First-principles data

r²SCAN+rVV10 gives the reaction La-O + H2O → La-OH + H-O of one molecule with one La-O bond in amorphous LaAlO3 (at one 2.5 Å bond picked for a low transition state, with the attacked La bonded to 6 O, and the leaving O to 1 Al and 3 La at angles of 91°, 111° and 141° to the bond, in the product) (remark: a learned potential made the glass; other bonds change too; the attacked bond doesn't fully break) a Bader charge on the attacked La atom of 2.18 e, a QTAIM charge of the leaving O atom of -1.35 e, a Bader charge of the oxygen from the molecule of -1.36 e and a net Bader charge on the transferring H of 0.61 e.
r²SCAN+rVV10 gives the reaction La-O + H2O → La-OH + H-O of one molecule with one La-O bond in La2Si2O7 in the amorphous state (at one 2.43 Å bond picked as typical, with the attacked La bonded to 8 O, and the leaving O to 1 Si and 2 La at angles of 108° and 157° to the bond, in the product) (remark: a learned potential made the glass; other bonds change too) a Bader charge on the attacked La atom of 2.22 e, a QTAIM charge of the leaving O atom of -1.50 e, a Bader charge of the oxygen from the molecule of -1.32 e and a net Bader charge on the transferring H of 0.67 e.